crystal	symmetry	system	functional	remark	result
orthorhombic ordered Hf0.5Zr0.25Ti0.25GeO4	Pmm2, #25	-	SevenNet-0 (machine-learned potential)	-	bulk elastic modulus 189 GPa
monoclinic Mg6RhAg	C2/m, #12	substitutional indium impurity at the magnesium site (13-fold site), 1 out of 24	DFT-r2SCAN	-	electronic DOS in a window of about ±0.4 eV centered on the Fermi energy 0.308 states/eV per atom
monoclinic Y4SbBi3	P2/c, #13	substitutional selenium impurity at the bismuth site (site 3 of 3), 1 out of 12	DFT-r2SCAN	-	substitution energy E_sub -1.77 eV
monoclinic LaCoC2	Cc, #9	(010) face, t_film = 10.8 Å	DFT-PBEsol	-	conduction band minimum below the vacuum level 2.96 eV
monoclinic Al2Si2S5O	Cm, #8	-	DFT-HSE06	-	V/N 17.5 A^3/atom
orthorhombic BaS3	Aea2, #41	-	DFT-HSE06	-	ΔEf -1.19 eV/atom
orthorhombic NbRh	Pmma, #51	(100) face, t_film = 13.6 Å	DFT-r2SCAN	-	mean nearest-neighbor separation 2.657 Å; z_max − z_min of the slab's atomic positions 11.61 Å; separation of the closest pair of atoms 2.630 Å
tetragonal La8Pt4Pd12Al15Ni	I-4m2, #119	-	TM	-	electronic DOS in a window of about ±0.4 eV centered on the Fermi energy 0.731 states/eV per atom
monoclinic Ta2NbNi3Al6	Cm, #8	neutral niobium antisite on the aluminum site (site 1 of 6), 36-atom simulation cell	DFT-PBEsol	-	electronic DOS in a window of about ±0.4 eV centered on the Fermi energy 0.631 states/eV per atom
trigonal CaYNi2As2	P-3m1, #164	substitutional zirconium impurity at the calcium site, 1 out of 4	DFT (LDA)	-	electronic DOS in a window of about ±0.4 eV centered on the Fermi energy 0.511 states/eV per atom
monoclinic In4Al2P5As	Cm, #8	neutral indium vacancy (site 2 of 4), 48-atom simulation cell	r²SCAN+D3(BJ)	-	total spin magnetic moment of the cell 3 μ_B; largest atomic spin magnetic moment 0.416 μ_B
trigonal Nb5Mo4	P-3m1, #164	(10-10) face, t_film = 7.8 Å	BEEF-vdW	-	WF 4.01 eV
orthorhombic Nb3MoRu2	Cmmm, #65	-	DFT (LDA)	-	electronic DOS in a window of about ±0.2 eV centered on the Fermi energy 0.795 states/eV per atom
Mn2GeI6	P-31m	-	rVV10	not the ground state	ΔEf -0.72 eV/atom
MoPd3	R-3m	(10-10) surface, 7.9 Å film	DFT-r2SCAN	-	WF 4.69 eV
hexagonal Ti3InN2	P6_3/mmc, #194	-	DFT-r2SCAN	-	a 3.052 Å; unit-cell edge length c 18.85 Å
orthorhombic K2Ag2GeS4	Fddd, #70	(001) face, t_film = 10.4 Å	DFT-HSE06	-	E_vac − E_VBM 5.58 eV
tetragonal MgY3Ag4	P4/mmm, #123	substitutional scandium impurity at the yttrium site (site 3 of 3), 1 out of 12	MS-PBEl	doubtful: it includes the strain energy of another functional's geometry	substitution energy E_sub 0.22 eV
Ba2Bi2Se5	P-3m1	neutral Ba vacancy, 36-atom cell	rVV10	-	calculated max. energy gap near EF 0.553 eV; calculated gap between the highest occupied and lowest unoccupied levels 0.000 eV
TiVSi4	C2/m	(001) surface, 7.1 Å film	DFT-r2SCAN	-	mean nearest-neighbor separation 2.436 Å; z_max − z_min of the slab's atomic positions 5.457 Å; separation of the closest pair of atoms 2.329 Å
tetragonal Ag2ZnGeTe4	I-42m, #121	substitutional bismuth impurity at the tellurium site, 1 out of 16	optPBE-vdW	-	electronic DOS in a window of about ±0.4 eV centered on the Fermi energy 0.270 states/eV per atom
tetragonal MoPt5Cu4	P4/mmm, #123	-	PET-OMAD-S (machine-learned potential)	-	V/N 13.6 A^3/atom
trigonal Ti2C	R-3m, #166	-	optPBE-vdW	-	electronic DOS in a window of about ±0.4 eV centered on the Fermi energy 0.682 states/eV per atom
monoclinic Cs2HgI4	P2_1, #4	neutral cesium self-interstitial, vs. pure elements, 28 atoms/cell	DFT-PBEsol	-	formation energy E_f -0.89 eV